DFT results

Nb2N3 (space group Fddd, No. 70) by DFT (r2SCAN) → ρ 6.23 g/cm³, energy relative to the most stable decomposition products 111 meV/atom, energy of cohesion 6.48 eV/atom, D(EF) 0.30 per eV per atom
Mg4Mo2O9 (space group C2/c) by r²SCAN+U → total magnetic moment per atom 0.13 μ_B/atom
Ca10As2S7 (space group Cmc21), (130) surface by DFT (r2SCAN) → valence band maximum below the vacuum level 3.62 eV
wolframite-type scandium niobate(010) surface (space group P2/c, No. 13), on: cation by DFT (r2SCAN) → adsorption energy of H2O at a cation site -1.07 eV, adsorption energy of NH3 at a cation site -1.09 eV, ΔΔE_ads(H2O − NH3) at a metal/metalloid ion site 0.02 eV